crystal, symmetry, method, mean density of states in a window of roughly ±0.2 eV centred on E_F [states/eV per atom]
Hf2ZrTi2N5, Imm2, DFT-PBE, 0.396